First-principles data

VWAuPt (Pmmm, orthorhombic); HSE12s; density of electronic states g(E) within roughly 0.2 eV on either side of the Fermi level 0.648 states/eV per atom; average band velocity magnitude at E<sub>F</sub> 3.906 10⁵ m/s
MnFe<sub>5</sub> (F-43m, cubic), at 5 GPa; PBEsol; density of electronic states g(E) within roughly 0.2 eV on either side of the Fermi level 1.009 states/eV per atom; spin polarization near E<sub>F</sub> 17.53 %; largest atomic spin magnetic moment 3.231 μ_B
AgAl<sub>7</sub> (Fm-3m, cubic); r²SCAN; density of electronic states g(E) within roughly 0.2 eV on either side of the Fermi level 0.276 states/eV per atom
LaMgPtGe<sub>2</sub> (I-4m2, tetragonal); SOGGA11; density of electronic states g(E) within roughly 0.2 eV on either side of the Fermi level 0.273 states/eV per atom
Ge<sub>5</sub>C (I-4m2, tetragonal); r²SCAN; density of electronic states g(E) within roughly 0.2 eV on either side of the Fermi level 0.065 states/eV per atom
Cr3N2 (R-3m), -2.4% uniaxial strain along [1-100]; LDA (VWN); density of electronic states g(E) within roughly 0.2 eV on either side of the Fermi level 0.750 states/eV per atom
NbAgRu (P6<sub>3</sub>/mmc, hexagonal); rVV10; density of electronic states g(E) within roughly 0.2 eV on either side of the Fermi level 1.266 states/eV per atom
MgZr<sub>2</sub>Sn (P4/mmm, tetragonal); HSE12s; density of electronic states g(E) within roughly 0.2 eV on either side of the Fermi level 0.681 states/eV per atom; average band velocity magnitude at E<sub>F</sub> 4.375 10⁵ m/s